| Formula | Case | Functional | Remark | Result |
|---|---|---|---|---|
| SiHI2 adsorbed on Ni-terminated δ-Ni2Si(100) (axes b < a < c) precovered with 13.4 Si per nm² | 1.05 nm² cell | r2SCAN+rVV10//rev-vdW-DF2 | the same calculation in rev-vdW-DF2 missed its lab check on clean surfaces; the surface itself rearranges | formation energy relative to HI(g), SiH₄(g) and H₂(g) -3.02 eV |
| N on O's site near the interface of amorphous HfO2 on amorphous SiO2 | 1.3 Å into the amorphous HfO2 from interface 1, at a site bonded to 3 Hf, Fermi level at the VBM of amorphous HfO2, against N2 molecules and O2 molecules | HSE06 | one site in one model; includes a wider rearrangement of the stack; not converged with the cell's size; an unsure charge correction; not checked against measurements | E_f (q = +5) -4.16 eV |
| Sc(Me-amd)Cp adsorbed on Sc/Si-terminated ScSi(010) (axes c < a < b) | Me-amd: N,N'-dimethylacetamidinate | optB88-vdW//rev-vdW-DF2 | the same calculation in rev-vdW-DF2 missed its lab check | E_f (vs. Sc(s), CH₄(g), NH₃(g), H₂(g)) 4.82 eV |
| CF adsorbed on Ir(100) | - | optB88-vdW//rev-vdW-DF2 | the same calculation in rev-vdW-DF2 missed its lab check | formation energy relative to CH₄(g), HF(g) and H₂(g) 0.96 eV |